First-principles data

When C14H12N2O8 (P-1) is calculated with hybrid DFT (HSE06), the calculated Eg^dir is 3.39 eV and the bandgap calculated with spin–orbit coupling (SOC) is 3.39 eV. We ran DFT (r2SCAN) on CaCuGe3 (I4mm) and found that its principal EFG component Vzz at the Ca site is 0.41 ×10²¹ V/m², its asymmetry parameter η of the Ca EFG tensor is 0.00, its size of the Ca NMR quadrupolar coupling CQ is 0.408 MHz, its highest nuclear quadrupole resonance frequency of calcium is 0.087 MHz, its principal EFG component Vzz at the Cu site is -1.79 ×10²¹ V/m² and its asymmetry parameter η of the Cu EFG tensor is 0.00.